At the DFT-PBEsol level, tetragonal LuTaO4 (I41/a, No. 88) shows a hole mass (harmonic mean over directions) of 1.870 m_e and an energy relative to the C2/c structure of 13.82 meV/atom.
When MgF2 (Pa-3) is measured, the bulk modulus is 123 GPa (PdF2 type). According to PET-OMAD-S (machine-learned potential), cubic MgF2 (Pa-3, No. 205) has a bulk modulus of 105 GPa.
According to DFT-r2SCAN, tetragonal Pb2CdSnTe4 (P4mm, No. 99) (remark: without LO-TO splitting) has a highest zone-center phonon of 121 cm-1.
According to DFT-r2SCAN, orthorhombic Bi2TeO6 (Ccce, No. 68) (in the unit cell of Bi2SeO6) has a lowest optical phonon at the zone centre (negative if imaginary) of -58.67 cm⁻¹, a mean electronic relative permittivity of 5.503 and a long-wavelength refractive index (mean over directions) of 2.346.
At the DFT-PBEsol level, IrSi2 (P-62m) shows a density of 10.10 g/cm³, a mean distance to the nearest neighbour of 2.521 Å, a lattice constant a of 6.908 Å, a lattice constant c of 2.965 Å and a mean distance from the Si site to its first shell of neighbours of 2.728 Å.
According to r2SCAN-L, cubic MgScCu4 (F-43m, No. 216) has a density of states within about 0.4 eV of the Fermi level of 0.503 states/eV per atom.
At the DFT-r2SCAN level, orthorhombic Ti2NbAl5 (Pmmm, No. 47) shows a formation energy of -0.45 eV/atom.
At the DFT-PBEsol level, rhombohedral In2GaAl2Sb5 (R3m, No. 160) shows a lowest optical phonon at the zone centre (negative if imaginary) of 27.58 cm⁻¹.